- TaRhAuZn (space group P4mm, No. 99): DFT-r2SCAN unscreened Drude ħω_p 5.31 eV, lowest bare plasma energy over all polarisations 4.61 eV, energy of the lowest-lying plasmon 13.35 eV, Q_LSP (−ε′/ε″) at 633 nm 0.33, total solar absorptance of an opaque surface 37 %, T_lum (film thickness 10 nm) 25 %
- Cs2SeS4 (space group C2/m, No. 12): r2SCAN+rVV10 ⟨q_Bader⟩(Cs) 0.81 e, ⟨q_Bader⟩(Se) 0.17 e, ⟨q_Bader⟩(S) -0.45 e
- Ba3Pt8Sn (space group R3m, No. 160): DFT-r2SCAN interband contribution to ε_2 at 3 eV 15, interband contribution to ε_2 at 5 eV 7.4
- V3Te (space group Pm-3n, No. 223): DFT-r2SCAN interband contribution to ε_2 at 0.5 eV 36, interband contribution to ε_2 at 0.75 eV 25, interband contribution to ε_2 at 1 eV 30, interband contribution to ε_2 at 1.25 eV 51, interband contribution to ε_2 at 1.5 eV 45, interband contribution to ε_2 at 2 eV 39